First-principles data

With DFT-PBEsol, we obtain for the band of the bend of OH bonded to Si (mixed with the Si-O stretch of OH bonded to Si; motion of the slab's own bonds; 2 modes per cell) at the reacting site before the step O-H* + SiMe2(NMe2)2 → O-SiMe(NMe2)2* + CH4 on Q³ α-cristobalite SiO₂(101) surface (4.9 SiOH nm⁻²) (in-plane cell area of 1.6 nm²) (remark: such values missed their lab check in r2SCAN+rVV10) a harmonic vibrational frequency (intensity-weighted average) of 991 cm^-1.

With DFT-PBEsol, we obtain for the band of the bend of CH bonded to two C and Ru (mixed with the C-C stretch of CH bonded to two C and Ru; the 3rd highest in wavenumber of 5 such; 3 modes per cell) at the reacting site after the step O-H* + Ru(EtCp)2 → O-Ru(EtCp)* + EtCpH on hydroxyl-terminated α-Al₂O₃(0001) (15.3 μ-OH/nm²) (in-plane cell area of 1.4 nm²) (remark: such values missed their lab check in r2SCAN+rVV10; the product may have lower forms) a harmonic vibrational frequency (intensity-weighted average) of 999 cm^-1.

With r2SCAN+rVV10, we obtain for the band of the O-H stretch of OH bonded to two Hf (2 modes per cell) at the reacting site before the step O-H* + RuCp2 → O-Ru(C5H5)* + CpH on hydroxylated (1̄11)-oriented monoclinic HfO₂ surface with 2.3 × 10¹⁴ terminal and 2.3 × 10¹⁴ bridging OH per cm² (in-plane cell area of 1.3 nm²) (remark: such values missed their lab check in r2SCAN+rVV10) a harmonic vibrational frequency (intensity-weighted average) of 3761 cm^-1, an anharmonic frequency (Morse estimate) of 3574 cm^-1 and an ω_harm (D in place of H) of 2736 cm^-1.

Calculations on the band of the Si-H stretch of SiH bonded to three Si (2 modes per cell) beside the reacting site before the step SiH2Cl2(g) → SiH2Cl* + Cl* (at two bonded surface atoms (bare Si and bare Ge)) on (110)-oriented silicon with hydrogen surface termination outside the reaction site (in-plane cell area of 1.3 nm²) with r2SCAN+rVV10 yield a harmonic vibrational frequency (intensity-weighted average) of 2141 cm^-1, an anharmonic frequency (Morse estimate) of 2061 cm^-1 and an ω_harm (D in place of H) of 1540 cm^-1.